Task: estimate the r2SCAN result for Mn₂GaAlIn₂ (P4mm) (remark: not the ground state).
Answer: magnetic moment 1.14 μB per atom

Q: What does PBE give for GeSi₂O₆ (C2) ((001)-plane biaxial strain: -0.5%)?
A: The volume is 13.5 Å³ per atom.

Task: estimate the r2SCAN result for Pb2HfTiO6 (P4/mmm).
Answer: hole mass (harmonic mean over directions) 0.461 m_e

Q: What does mBJ give for NaLiTa₂O₆ (R3)?
A: The hole mass (harmonic mean over directions) is 3.443 m_e.